Calculated properties

formula; case; functional; remark; ¹⁷O C_Q [MHz]; quadrupole asymmetry parameter η
InGaZnO4 quenched into the amorphous state at 3 K ps⁻¹; "O atom (bonded to 2 In, 1 Ga and 1 Zn; 3.28 Å from the defect) at an O vacancy (charge +2; the missing O was bonded to 2 In, 1 Ga and 1 Zn; nearest metals In at 2.4 Å, In at 2.5 Å, Zn at 2.5 Å, Ga at 2.9 Å and Ga at 3.4 Å)"; r2SCAN; "such values missed their lab check; a learned potential made the glass"; 4.27; 0.52